First-principles data

According to DFT-r2SCAN, Zn2MgPbTe4 (space group P3m1, No. 156) has a calculated lowest direct bandgap of 1.703 eV.

According to optPBE-vdW, InAl3P2SbAs (space group Cm) (-2% biaxial strain in the (100) plane) has a calculated lowest direct bandgap of 1.005 eV.

At the PBEsol0 level, C4Cl3CoO4Si (space group R3, No. 146) shows a calculated lowest direct bandgap of 6.189 eV.

According to evGW0@r²SCAN, Al3ScC3 (space group P63/mmc, No. 194) has a calculated lowest direct bandgap of 2.453 eV.

According to TASK, C2H6N10O2 (space group P-1) has a calculated lowest direct bandgap of 4.112 eV.

At the r²SCAN+D3(BJ)-ATM level, LiH4PCO3 (space group P21/c, No. 14) (uniaxial strain ε = +1.2% along [010]) shows a calculated lowest direct bandgap of 6.672 eV.

According to optB88-vdW, La2Mo4O15 (space group P21/c) has a calculated lowest direct bandgap of 3.239 eV.

At the DFT (LDA) level, C2HgN2 (space group I-42d) (at 2 GPa) shows a calculated lowest direct bandgap of 4.660 eV.